Within HISS+SOC, the (1 1 0) face of CdAg2GeSe2Te2 [Fmm2] (15.3 Å slab) is found to have a calculated band gap of 1.8 eV.

Within DFT (r2SCAN), Fe9Y2La [R-3m] is found to have a magnetic moment of 1.6 μB per atom.

The point defect Nb(Ru) in RuCoSr3O6 [R-3c] (1 out of 4) was studied in hybrid DFT (HSE06) (remark: doubtful: it includes the strain energy of another functional's geometry), where its substitution energy equals -5.0 eV.

Within DFT (LDA), the point defect Sc(W) in WBa2O5 [Pnma] (1 out of 4) is found to have a net spin moment of the cell of 3.002 μB and a largest spin moment on one atom of 0.750 μB.